DFT results

[r2SCAN+rVV10] bare Cu(111), reaction HfCp(NMe2)3 → C11H22HfN3* + H* (by C-H scission; HfCp(NMe2)3 = (cyclopentadienyl)tris(dimethylamido)hafnium) at a full inhibitor layer of trichloro(propyl)silane (bound by Si(nPr)Cl3 → SiC3H7Cl2* + Cl*; 2.0 per nm²), less one molecule per cell,, 1.48 nm² cell (remark: an unconfirmed saddle; the inhibitors move aside, over an unknown barrier): atoms-in-molecules (AIM) charge of the reacting Cu atom at the transition state = 0.07 e, atoms-in-molecules (AIM) charge of the reacting C atom at the transition state = 0.56 e, atoms-in-molecules (AIM) charge of the reacting H atom at the transition state = -0.22 e